DFT results

PBEsol gives the (11-20) facet of In$_{3}$P$_{2}$As [P3m1] (8.4-Å-thick slab) an EA of 4.0 eV.